DFT results

| crystal | space group | case | functional | V/N [Å³/atom] |
|---|---|---|---|---|
| Cd$_{3}$S$_{2}$Te | No. 156 | -2% biaxial strain parallel to (0001) | Stillinger-Weber (force field) | 26.8 |
| Ta2TiVC4 | P2/m | +3% biaxial strain in the (001) plane | DFT-PBEsol | 10.6 |
| In4PAs2Sb | Pm | -3% uniaxial strain along [010] | MACE-MPA-0 (machine-learned potential) | 30.0 |
| Ge$_{2}$ZrNbO$_{6}$ | No. 123 | - | DFT-PBEsol | 13.1 |
| ordered Hf$_{0.25}$Ti$_{0.75}$Si | No. 47 | external pressure of 2.5 GPa | DFT-r2SCAN | 14.9 |
| Li$_{4}$YNbO$_{6}$ | No. 5 | - | DFT-PBE | 10.5 |
| Hf$_{4}$TiSnSi$_{2}$O$_{16}$ | No. 115 | - | PET-OMat-S (machine-learned potential) | 11.9 |
| Cd$_{3}$HgSe$_{2}$Te$_{2}$ | No. 156 | - | DFT-PBE | 32.9 |